Calculated properties

1. surface reaction BH2OC(CF3)(CHC(CF3)(O))(ads) → hfac(ads) + BH2(ads) on Ru(0001), hfac: hexafluoroacetylacetonate: rev-vdW-DF2 (remark: this method missed its lab check; a lower, chelated state may have been missed) forward barrier E_a,fwd, referenced to the adsorbed reactant 0.72 eV
2. the reaction CH2NCHCH* → CHCHN* + CH2* on Al-terminated Ni2Al3(10-11): r2SCAN+rVV10//rev-vdW-DF2 (remark: the same calculation in rev-vdW-DF2 missed its lab check) forward barrier E_a,fwd, referenced to the adsorbed reactant 1.12 eV